First-principles data

formula & symmetry & method & result \\
\hline
Hf8Sb2As & C2/m & r2SCAN & density of states at the Fermi level with spin-orbit coupling 0.63 per eV per atom \\
Al$_3$Au$_4$Zr & R$\bar{3}$m & r2SCAN & density of states at the Fermi level with spin-orbit coupling 0.31 per eV per atom \\
Co$_5$Fe$_2$Hf$_2$ & Fmmm & r2SCAN & density of states at the Fermi level with spin-orbit coupling 0.65 per eV per atom; spin-orbit-corrected cohesive energy E$_{coh}$ 5.13 eV atom⁻¹ \\
SnIn$_2$Ir & Cmcm & r2SCAN & density of states at the Fermi level with spin-orbit coupling 0.35 per eV per atom \\